DFT results

r2SCAN + SOC gives NiIr (space group P4/nmm) an Ir orbital moment for magnetization along the c axis of 0.052 μB, a m_orb(Ni) for M ∥ a of 0.038 μB and a m_orb(Ir) for M ∥ a of 0.039 μB.
r2SCAN+rVV10 gives GaGeAsSe (space group P3m1) a u_rms,∥c(Se, 298 K) of 0.132 angstrom and a root mean square atomic displacement (Se, ⊥ c, 298 K) of 0.098 angstrom.
r2SCAN predicts that the 189Os nuclear gamma resonance (NGR) spectrum of NaNd2OsO6 (space group P21/c) has an Os quadrupole interaction eQV_zz of 2.96 mm/s, a principal EFG component Vzz at the Os site of 4.15 ×10²¹ V/m² and an asymmetry parameter η of the Os EFG tensor of 0.19.
HSE06 + SOC predicts that p-type transport in MgP4O11 (space group P21/c) (remark: The holes are so heavy that they may hop rather than move in bands, which the calculation assumes) has a highest power factor normalised by the relaxation time at 300 K of 11 ×10¹⁰ W/(m K² s), a highest power factor normalised by the relaxation time at 600 K of 14 ×10¹⁰ W/(m K² s) and a highest power factor normalised by the relaxation time at 900 K of 14 ×10¹⁰ W/(m K² s).
r2SCAN gives Co2NiPd8 (space group C2/m) an average partial charge on cobalt by Bader partitioning of 0.54 e, an average partial charge on nickel by Bader partitioning of 0.39 e and an average partial charge on palladium by Bader partitioning of -0.18 e.
r2SCAN predicts that Rb3Cu2PdCl9 (space group P-3m1) has a Curie temperature of 219 K, a T_ord (mean field) of 275 K, a ΘCW of 275 K and a magnon energy bandwidth of 438 meV.
r2SCAN gives CoIrSe6 (space group P-1) a principal EFG component Vzz at the Ir site of 8.50 ×10²¹ V/m², an asymmetry parameter η of the Ir EFG tensor of 0.72, an unsigned quadrupole coupling constant (QCC) of Ir of 168 MHz and a position of the highest-frequency peak in the iridium NQR spectrum of 90.8 MHz.
r2SCAN with HSE06 band edges gives Pb replacing Bi (Pb(Bi)) in rhombohedral BiAlO3 (space group R3c) (Δμ at the growth limit of lowest defect ΔHf) (remark: further charges may be stable) a formation energy ΔEf with the Fermi level at the center of the bandgap of 0.24 eV.
r2SCAN+rVV10 predicts that NpF5 (space group I4/m) has an average atomic basin volume of neptunium from Bader analysis of 15.0 Å3 and an average atomic basin volume of fluorine from Bader analysis of 14.9 Å3.
r2SCAN+U+rVV10 gives KHgMnBr5 (space group C2/c) an unsigned quadrupole coupling constant (QCC) of Hg of 180 MHz and a position of the highest-frequency peak in the mercury NQR spectrum of 92.5 MHz.
r2SCAN+rVV10 predicts that Ba4IrI2Br (space group P2/m) has a principal EFG component Vzz at the Ir site of 31.0 ×10²¹ V/m², an asymmetry parameter η of the Ir EFG tensor of 0.40, an unsigned quadrupole coupling constant (QCC) of Ir of 612 MHz and a position of the highest-frequency peak in the iridium NQR spectrum of 314 MHz.
r2SCAN + SOC predicts that electrons in TaVO5 (space group P21/c) has a Seebeck coefficient S at T = 300 K and doping concentration 1e+21 cm⁻³ of -16 μV K⁻¹.
r2SCAN shifted to the HSE06 gap gives Sr2TaO3N (space group Cmcm) an absorption coefficient at 589 nm from direct transitions of 4.7 per μm.
r2SCAN+rVV10 predicts that Rb2Pd2NpTe4 (space group C2/m) has an unsigned quadrupole coupling constant (QCC) of Pd of 128 MHz and a position of the highest-frequency peak in the palladium NQR spectrum of 34.5 MHz.
r2SCAN gives Ta3NbC4 (space group Cmmm) a spectral extent of optical hyperbolicity of 0.00 eV.
r2SCAN+U shifted to the HSE06 gap predicts that Mn12O7F17 (space group P1) has an absorption coefficient at 589 nm from direct transitions of 16 per μm.
HSE06 with a spin-orbit shift gives a BiTeI/MoS2 van der Waals heterostructure a calculated Eg(MoS2) of 2.074 eV and a calculated Eg(BiTeI) of 0.974 eV.
r2SCAN+U gives EuIF (space group P4/nmm) a ΘCW of -3.4 K.
r2SCAN predicts that Fe2Pd8Pt (space group C2/m) has a principal EFG component Vzz at the Pt site of -1.67 ×10²¹ V/m² and an asymmetry parameter η of the Pt EFG tensor of 0.36.
r2SCAN with HSE06 band edges predicts that a Sc vacancy defect (Vac(Sc)) in Sc2WO6 (space group P42/mnm) has an unpaired-electron count n_unp at a net charge of +1 of 0.00, an unpaired-electron count n_unp at a net charge of 0 of 1 and an unpaired-electron count n_unp at a net charge of -1 of 0.00.
r2SCAN predicts that Ca on Zr's site next to N on O's site in monoclinic ZrO2 (space group P21/c) has a metastable trap level Et − Ev (4+/3+) of -0.51 eV and a metastable trap level Et − Ev (2−/3−) of 1.62 eV.
r2SCAN + SOC gives MnNi3 (space group I4/mmm) a Mn orbital moment for magnetization along the c axis of 0.012 μB and a m_orb(Mn) for M ∥ a of 0.014 μB.
r2SCAN+rVV10 gives HgPo (110) [Fm-3m] with a SrPd2 (110) [Fd-3m] overlayer (remark: the work of separation and contact potential missed their lab checks) a work function of SrPd2 minus that of HgPo of -1.56 eV.
r2SCAN with HSE06 band edges predicts that W on Ta's site in ZnTa2O6 (space group Pbcn) (site 4c at 0 0.44 0.25) has a full width at half maximum of the emission band at 300 K for hole capture at charge 0 of 0.66 eV.
r2SCAN + SOC gives BaCrPdAs2 (space group I-4m2) a Cr orbital moment for magnetization along the c axis of -0.033 μB, an As orbital moment for magnetization along the c axis of 0.000 μB, a m_orb(Cr) for M ∥ a of -0.009 μB and a m_orb(As) for M ∥ a of 0.004 μB.
r2SCAN + SOC gives K3Tl3MnO8 (space group R-3m) a Mn orbital moment for magnetization along [0.05 0.10 1] of -0.020 μB and a Mn orbital moment for magnetization along [0.50 1 −0.01] of -0.017 μB.
r2SCAN+rVV10 with HSE06 band edges predicts that a native Te interstitial (Te(i)) in Zn4TeSe3 (space group R3m) (Δμ at the growth limit of lowest defect ΔHf) (remark: further charges may be stable) has a formation energy ΔEf with the Fermi level at the center of the bandgap of 2.72 eV.
r2SCAN gives Ag5Au2Sn (space group Pbam) a principal EFG component Vzz at the Au site of -3.86 ×10²¹ V/m², an asymmetry parameter η of the Au EFG tensor of 0.33, an unsigned quadrupole coupling constant (QCC) of Au of 51.1 MHz and a position of the highest-frequency peak in the gold NQR spectrum of 26.0 MHz.
HSE06 predicts that P on Si's site in 3C-SiC (space group F-43m) (remark: further charges may be stable) has a trap level Et − Ev (+/0) of 2.19 eV. In the lab, SiC (6H, P63mc) shows a defect level below the conduction band of 0.135 eV (for P, donor).
r2SCAN + SOC gives MnNiAl2 (space group P4/mmm) a MAE density of 0.48 MJ/m³, a magnetocrystalline anisotropy energy of 0.15 meV per magnetic atom, a magnetic anisotropy field HK of 1.9 T, a magnetic hardness parameter √(K/(μ₀M_s²)) of 1.19 and an upper limit of the energy product of 84 kJ/m³.
r2SCAN predicts that Zr4AuGaN2 (space group P-6m2) has a principal EFG component Vzz at the Au site of -51.5 ×10²¹ V/m², an asymmetry parameter η of the Au EFG tensor of 0.00, an unsigned quadrupole coupling constant (QCC) of Au of 682 MHz and a position of the highest-frequency peak in the gold NQR spectrum of 341 MHz.
r2SCAN+rVV10 with HSE06 band edges gives Nb replacing vanadium (Nb(V)) in alphaII-VO(PO4) (Δμ at the growth limit of lowest defect ΔHf) an E_f(q = 0, EF = E_VBM) of 0.62 eV.